compound	space group	method	result
SrTaO3	Imma	DFT (r2SCAN)	unscreened Drude ħω_p 4.95 eV; lowest plasmon frequency 2.18 eV; spectral width of the transmission window above the plasmon 0.04 eV; plasmonic quality factor −ε$_1$/ε$_2$ at 633 nm 3.6; opaque-surface solar absorptance α$_{sol}$ 36 %; light transmittance τ$_v$ of a 10 nm layer 88 %
GaCu$_6$Sc$_{12}$	Im$\bar{3}$	DFT (r2SCAN)	unscreened Drude ħω_p 1.66 eV; lowest plasmon frequency 13.13 eV; plasmonic quality factor −ε$_1$/ε$_2$ at 633 nm 0.35; opaque-surface solar absorptance α$_{sol}$ 41 %; light transmittance τ$_v$ of a 10 nm layer 28 %; absorptive part ε$_2$ of the interband dielectric function averaged from 800 to 2500 nm 45